{"formula": "amorphous SiO2 of low density", "case": "one Xe atom, at one cell's bottleneck, in a ring of 9 Si and 9 O atoms, centred 2.69 Å from the nearest atom of the undisturbed glass, closest contact Xe to O 3.06 Å", "xc": "r2SCAN+rVV10", "remark": "not checked against measurements; the glass is a bond-switching model; the top is approximate, as no saddle converged", "barrier to permeation (highest point of the easiest path through the glass, relative to the free gas) [eV]": 0.28, "barrier to diffusion (highest point of the easiest path through the glass, relative to the lowest site) [eV]": 0.61, "zero-point correction to the barrier to permeation [eV]": 0.01}
{"formula": "hydrogenated amorphous silicon nitride (SiN:H) with 20% H (modelled as Si44N62H26)", "case": "one HF molecule, at one cell's bottleneck, in a ring of 9 Si and 9 N atoms, centred 1.58 Å from the nearest atom of the undisturbed glass, closest contact H to N 1.40 Å", "xc": "r2SCAN on r2SCAN+rVV10 geometries", "remark": "not checked against measurements; the glass is a bond-switching model; for the intact gas, which may also react with the glass", "barrier to permeation (highest point of the easiest path through the glass, relative to the free gas) [eV]": 0.04, "barrier to diffusion (highest point of the easiest path through the glass, relative to the lowest site) [eV]": 0.58}
{"formula": "organosilicate glass (SiCOH) with two methyl groups to three Si (modelled as Si27C18O45H54)", "case": "one Kr atom, at one cell's bottleneck, centred 1.78 Å from the nearest atom of the undisturbed glass, closest contact Kr to H 2.72 Å", "xc": "r2SCAN on r2SCAN+rVV10 geometries", "remark": "not checked against measurements; the glass is a bond-switching model; one of the path's saddles is unconfirmed, so the barrier may be too low", "barrier to permeation (highest point of the easiest path through the glass, relative to the free gas) [eV]": 0.47, "barrier to diffusion (highest point of the easiest path through the glass, relative to the lowest site) [eV]": 0.52}
{"formula": "glassy phosphosilicate network of composition Si32P4O74 with 0.125 P atoms per Si", "case": "one CO molecule, in the ring of 9 Si, 1 P and 10 O forming one cell's limiting constriction, whose centre lies 2.22 Å from the nearest atom of the undistorted network, shortest contact 2.46 Å for C···O", "xc": "r2SCAN+rVV10", "remark": "not checked against measurements; the glass is a bond-switching model", "barrier to permeation (highest point of the easiest path through the glass, relative to the free gas) [eV]": 0.88, "barrier to diffusion (highest point of the easiest path through the glass, relative to the lowest site) [eV]": 1.25, "zero-point correction to the barrier to permeation [eV]": 0.05}
{"formula": "amorphous SiOCN containing 11 atomic percent hydrogen (modeled as Si40O40N18C10H14)", "case": "one Cl2 molecule, migration bottleneck in a single cell, within a ring of 11 Si, 1 C, 3 N and 7 O, nearest atom of the unperturbed glass 2.12 Å from the center, Cl–H the shortest contact at 2.46 Å", "xc": "rev-vdW-DF2 on r2SCAN+rVV10 geometries", "remark": "not checked against measurements; the glass is a bond-switching model; for the intact gas, which may also react with the glass", "barrier to permeation (highest point of the easiest path through the glass, relative to the free gas) [eV]": 0.46, "barrier to diffusion (highest point of the easiest path through the glass, relative to the lowest site) [eV]": 1.15}
{"formula": "Si30C10O55H30 model of organosilicate glass (SiCOH) with a methyl-to-silicon ratio of 1:3", "case": "one NH3 molecule, in the ring of 13 Si and 13 O atoms forming one cell's bottleneck, centred 1.11 Å from the nearest atom of the undisturbed network, closest approach 2.08 Å (H to H)", "xc": "r2SCAN+rVV10", "remark": "not checked against measurements; the glass is a bond-switching model; a lower path may be missing; the top is approximate, as no saddle converged", "barrier to permeation (highest point of the easiest path through the glass, relative to the free gas) [eV]": 0.23, "barrier to diffusion (highest point of the easiest path through the glass, relative to the lowest site) [eV]": 0.77, "zero-point correction to the barrier to permeation [eV]": 0.08}
{"formula": "FSG dielectric (SiOF) with [F] = 7 at.% (Si36F8O68)", "case": "one triplet O2 molecule, one cell, at the bottleneck, ring composition Si11O11, d(center–nearest atom, pristine glass) = 2.22 Å, contact d_min(O···O) = 2.60 Å", "xc": "rev-vdW-DF2 on r2SCAN+rVV10 geometries", "remark": "not checked against measurements; the glass is a bond-switching model; the search can miss sites where the gas takes an electron or reacts", "barrier to permeation (highest point of the easiest path through the glass, relative to the free gas) [eV]": 0.42, "barrier to diffusion (highest point of the easiest path through the glass, relative to the lowest site) [eV]": 0.69}
{"formula": "C96H54 model of a-C:H at 36 at% H", "case": "one NO molecule, at the diffusion bottleneck of one model cell, within a ring of 21 carbon atoms, centred 1.29 Å from the nearest atom of the undistorted glass, with a closest contact of 2.07 Å between O and H", "xc": "r2SCAN+rVV10", "remark": "not checked against measurements; the glass is a bond-switching model; the search can miss sites where the gas takes an electron or reacts", "barrier to permeation (highest point of the easiest path through the glass, relative to the free gas) [eV]": 0.90, "barrier to diffusion (highest point of the easiest path through the glass, relative to the lowest site) [eV]": 1.32, "zero-point correction to the barrier to permeation [eV]": 0.04}